Simulation summary

1. Ca₃BiP [P4/mbm]: r2SCAN+rVV10 shifted to the HSE06 gap ordinary refractive index at 589 nm 3.91, refractive index for 589 nm light polarised parallel to the c-axis 4.09
2. MgSnAsP [Cc]: r2SCAN+rVV10 shifted to the HSE06 gap refractive index at 589 nm in a direction 11° from the a axis 3.49, refractive index at 589 nm for light polarized along b 3.50, refractive index at 589 nm at 25° to the c axis 3.56
3. C₄H₆MnO₅ [Pna2₁]: r2SCAN+U+rVV10 shifted to the HSE06 gap index of refraction for a-polarized light (589 nm) 1.62, refractive index at 589 nm for light polarized along b 1.59, refractive index for 589 nm light polarised parallel to the c-axis 1.58
4. KAg₂InCl₆ [R3]: r2SCAN+rVV10 shifted to the HSE06 gap ordinary refractive index at 589 nm 1.87, refractive index for 589 nm light polarised parallel to the c-axis 1.86
5. AgBiSnSe₃ [P2₁/m]: r2SCAN shifted to the HSE06 gap + spin-orbit coupling refractive index (589 nm, nearly ⊥ bc plane) 4.51, refractive index at 589 nm for light polarized along b 4.81, refractive index at 589 nm at 3° to the c axis 4.69
6. TlAc(PO₄)₂ [R-3]: r2SCAN shifted to the HSE06 gap ordinary refractive index at 589 nm 1.87, refractive index for 589 nm light polarised parallel to the c-axis 1.89
7. SiS₂ [P2₁/c]: r2SCAN+rVV10 shifted to the HSE06 gap refractive index at 589 nm in a direction 21° from the a axis 2.13, refractive index at 589 nm for light polarized along b 2.24, refractive index at 589 nm at 32° to the c axis 2.24
8. Cs₃Pu(PO₄)₂ [C2/m]: r2SCAN shifted to the HSE06 gap refractive index approximately perpendicular to (001) at a wavelength of 589 nm 1.64, refractive index at 589 nm for light polarized along b 1.67, refractive index at 589 nm in a direction 7° from the a axis 1.67
9. Y₂WO₃(SeO₃)₃ [P-1]: r2SCAN shifted to the HSE06 gap refractive index at 589 nm in a direction 36° from the a axis 1.98, refractive index approximately perpendicular to (001) at a wavelength of 589 nm 2.05, 589 nm refractive index along an indicatrix axis inclined at 38° to b 2.13
10. Na₂Co(CO₃)(SO₄) [P2₁]: r2SCAN+U shifted to the HSE06 gap refractive index at 589 nm for light polarized along b 1.52, refractive index (589 nm, nearly ⊥ bc plane) 1.57, refractive index at 589 nm at 7° to the c axis 1.62
11. NiGa(BO₃)₂ [P-1]: r2SCAN+U shifted to the HSE06 gap refractive index at 589 nm at 59° to the c axis 2.02, refractive index at 589 nm at 36° to the c axis 2.74, refractive index at 589 nm in a direction 19° from the a axis 2.99
12. SrCr(PO₄)₂ [P-1]: r2SCAN+U shifted to the HSE06 gap refractive index at 589 nm in a direction 29° from the a axis 1.82, refractive index at 589 nm at 14° to the c axis 2.06, 589 nm refractive index along an indicatrix axis inclined at 34° to b 2.31